Computed values

Task: estimate the r²SCAN on HSE06 geometries result for a H–B defect pair (H(i)–B(Ge)) in zinc-blende Si0.5Ge0.5 (an ordered alloy, charge -1, spin 1/2, about C3v symmetry) (remark: this charge is never the stable one; probably depends on the cell's size).
Answer: total boron spin population 0.11 electrons, total germanium spin population 0.20 electrons, total hydrogen spin population 0.06 electrons and total silicon spin population 0.63 electrons

Task: estimate the HSE06 result for a Zn–B defect pair (Zn(Si)–B(Si)) in Si-I (charge 0, spin 1/2, about Cs symmetry) (remark: the ground state is unsure; probably depends on the cell's size).
Answer: total boron spin population 0.01 electrons, total silicon spin population 0.87 electrons and total zinc spin population 0.12 electrons

Task: estimate the r²SCAN on HSE06 geometries result for a P–B defect pair (P(Si)–B(Si)) in alpha-quartz O2Si (No. 154) (charge -1, spin 1/2, about C1 symmetry) (remark: this charge is never the stable one).
Answer: total boron spin population 0.00 electrons, total oxygen spin population 0.48 electrons, total phosphorus spin population 0.51 electrons and total silicon spin population 0.01 electrons

Q: What does r²SCAN on HSE06 geometries give for B on C's site in 3C-SiC (F-43m) (3C polytype, charge 0, spin 1/2, about C1 symmetry)?
A: The total boron spin population is 0.30 electrons, the total carbon spin population is 0.52 electrons and the total silicon spin population is 0.19 electrons.